PtAg5 (space group P4/mmm), neutral Ag vacancy (site 2 of 3), 24-atom cell; HSE; density of states N(E) averaged over approximately E_F ± 0.4 eV: 0.278 states/eV per atom
intermetallic Ta4MoCr (space group P4/mmm, No. 123), neutral antisite tantalum on the chromium sublattice, 24-atom cell; GGA-PBEsol; density of states N(E) averaged over approximately E_F ± 0.4 eV: 1.024 states/eV per atom
intermetallic Ti2MoAu (space group Fm-3m, No. 225), neutral antisite gold on the titanium sublattice, 32-atom cell; r2SCAN-L; density of states N(E) averaged over approximately E_F ± 0.4 eV: 0.809 states/eV per atom
intermetallic SrMg2In9 (space group P4/mmm, No. 123), neutral carbon interstitial defect, 24-atom cell; r²SCAN; density of states N(E) averaged over approximately E_F ± 0.4 eV: 0.390 states/eV per atom
yttrium zirconium oxide YZr4O9 (space group P1, No. 1), neutral oxygen vacancy (site 2 of 9), 28-atom cell; GGA-PBEsol; density of states N(E) averaged over approximately E_F ± 0.4 eV: 0.178 states/eV per atom
intermetallic Hf2Zn3Ga (space group Pmm2, No. 25), neutral hafnium vacancy (next to 2 Ga, 2 Hf and 10 Zn), 36-atom cell; HSE; density of states N(E) averaged over approximately E_F ± 0.4 eV: 0.355 states/eV per atom
copper titanium zirconium sulfide CuTiZrS4 (space group Imma, No. 74), neutral copper vacancy, 28-atom cell; r2SCAN+D3(BJ)-ATM; density of states N(E) averaged over approximately E_F ± 0.4 eV: 0.433 states/eV per atom
diplatinum silicide (space group I4/mmm, No. 139); HSE; density of states N(E) averaged over approximately E_F ± 0.4 eV: 0.221 states/eV per atom
intermetallic Sc4ZrNi2Bi (space group Fmmm, No. 69), substitutional magnesium impurity at the bismuth site, 1 in 4; mBEEF; density of states N(E) averaged over approximately E_F ± 0.4 eV: 1.034 states/eV per atom
intermetallic Ru2CoNi2Al3 (space group R3m, No. 160); HSE; density of states N(E) averaged over approximately E_F ± 0.4 eV: 0.327 states/eV per atom; spin polarization ratio near the Fermi energy: -21.89 %; largest single-site spin moment (m_max): 2.304 μB
intermetallic Cu2Al3 (space group P-3m1, No. 164); r2SCAN-L; density of states N(E) averaged over approximately E_F ± 0.4 eV: 0.254 states/eV per atom
La6As2SeS3 (space group C2/m), neutral S interstitial, 36-atom cell; WC; density of states N(E) averaged over approximately E_F ± 0.4 eV: 0.406 states/eV per atom
Ti2Sn2SSe7 (space group Cm, No. 8); HSE06+D3(BJ); density of states N(E) averaged over approximately E_F ± 0.4 eV: 0.165 states/eV per atom
TiTa5 (space group P21/m), W substituting for Ti, 1 in 4; GGA-PBEsol; density of states N(E) averaged over approximately E_F ± 0.4 eV: 1.359 states/eV per atom
intermetallic W11Mo5 (space group Pm, No. 6), neutral tungsten vacancy (site 3 of 8), 32-atom cell; HSE; density of states N(E) averaged over approximately E_F ± 0.4 eV: 0.382 states/eV per atom
Pt2Si3 (space group P63/mmc), Fe substituting for Si (6-fold site), 16.7% Fe; vdW-DF-cx; density of states N(E) averaged over approximately E_F ± 0.4 eV: 0.414 states/eV per atom; spin polarization ratio near the Fermi energy: -4.03 %; total magnetization of the cell: 2.867 μB; largest single-site spin moment (m_max): 2.898 μB
intermetallic La5Tl3 (space group C2/c, No. 15), neutral thallium self-interstitial, 32-atom cell; LDA; density of states N(E) averaged over approximately E_F ± 0.4 eV: 1.005 states/eV per atom
Cu3AsSe4 (space group P-43m, No. 215), substitutional antimony impurity at the selenium site, 1 in 16; GGA-PBEsol; density of states N(E) averaged over approximately E_F ± 0.4 eV: 0.467 states/eV per atom
Y5ScAs3Te3 (space group Cm, No. 8); r²SCAN; density of states N(E) averaged over approximately E_F ± 0.4 eV: 0.391 states/eV per atom; Sc2AsTe–Y2AsTe mixing energy (R-3m endmembers as reference): 8.278 meV per atom
strontium gold germanide SrAu2Ge2 (space group Fmmm, No. 69); r²SCAN; density of states N(E) averaged over approximately E_F ± 0.4 eV: 0.311 states/eV per atom
In6N3PAs2 (space group P3m1, No. 156), substitutional zinc impurity at the indium site (site 1 of 6), 1 in 18; LDA; density of states N(E) averaged over approximately E_F ± 0.4 eV: 0.158 states/eV per atom
HfNbZn2 (space group P4/mmm), neutral Hf vacancy, 32-atom cell; r2SCAN+D3(BJ)-ATM+SOC; density of states N(E) averaged over approximately E_F ± 0.4 eV: 0.637 states/eV per atom
platinum indium fluoride PtInF6 (space group P-1, No. 2), neutral indium vacancy, 32-atom cell; LDA; density of states N(E) averaged over approximately E_F ± 0.4 eV: 0.230 states/eV per atom
yttrium antimonide YSb7 (space group Cm, No. 8), middle pair; GGA-PBEsol; density of states N(E) averaged over approximately E_F ± 0.4 eV: 0.184 states/eV per atom; pair interaction energy (negative = attractive): -0.345 eV
intermetallic TiRuFeAl (space group F-43m, No. 216), substitutional osmium impurity at the ruthenium site, 1 in 8; MS-PBEl (remark: doubtful: the cells may be in different spin or electronic states, so their differences needn't come from the stated change); density of states N(E) averaged over approximately E_F ± 0.4 eV: 0.601 states/eV per atom; spin polarization ratio near the Fermi energy: -52.26 %; total magnetization of the cell: 7.149 μB; largest single-site spin moment (m_max): 1.203 μB
Hf3TaS2Se6 (space group P2/m, No. 10); rev-vdW-DF2; density of states N(E) averaged over approximately E_F ± 0.4 eV: 0.298 states/eV per atom
intermetallic LaZnAl (space group P4/nmm, No. 129); r²SCAN; density of states N(E) averaged over approximately E_F ± 0.4 eV: 0.692 states/eV per atom
intermetallic Sr5Ga2 (space group C2/c, No. 15); BEEF-vdW; density of states N(E) averaged over approximately E_F ± 0.4 eV: 1.070 states/eV per atom
Th3P4-type La3S4, substitutional bromine impurity at the sulfur site, 1 in 16; LDA (remark: doubtful: the average over energy may be far from the value at the Fermi level itself, and can even change the other way); density of states N(E) averaged over approximately E_F ± 0.4 eV: 0.689 states/eV per atom
Ti2SiAsTe2, neutral tellurium vacancy in a sheet, 24-atom cell; LDA; density of states N(E) averaged over approximately E_F ± 0.4 eV: 0.505 states/eV per atom
TiSn3S7Te (space group P3m1, No. 156), substitutional selenium impurity at the sulfur site (site 2 of 7), 1 in 21; rVV10; density of states N(E) averaged over approximately E_F ± 0.4 eV: 0.390 states/eV per atom
intermetallic Hf3Zr3FeBi2 (space group P31m, No. 157), substitutional sodium impurity at the zirconium site, 1 in 9; GGA-PBEsol; density of states N(E) averaged over approximately E_F ± 0.4 eV: 0.844 states/eV per atom